DFT results

| compound | space group | functional | mixing energy relative to MgZn3S2Te2 and HgZn3S2Te2 in the R3m structure [meV/atom] |
|---|---|---|---|
| monoclinic ordered Mg0.125Hg0.125Zn0.75S0.5Te0.5 | Pm | DFT (PBEsol) | -2.380 |